Computed values

HSE run on Ba2ZnF6 in Cmce, No. 64, (110) surface plane, F termination above Ba, from the bulk band edges finished: ionization energy = 7.77 eV
r²SCAN+rVV10 run on Zn2TeSe in Cm, No. 8, (010) surface plane, Zn2TeSe termination above Zn2TeSe, from the bulk band edges finished: ionization energy = 5.50 eV
r²SCAN run on ZnAl2Se3S in P1, No. 1, (001) surface plane, half a layer of Al termination above Se, from the bulk band edges finished: ionization energy = 7.63 eV
r²SCAN run on BaNb2V2O11 in R-3m, No. 166, (01-12) surface plane, half a layer of O termination above O, from the bulk band edges finished: ionization energy = 9.09 eV